Simulation summary

| crystal | space group | theory | relative energy vs. the Fd-3m polymorph [meV/atom] |
|---|---|---|---|
| MgAl2O4 | Imma | rigid-ion Morse (force field) | -16.61 |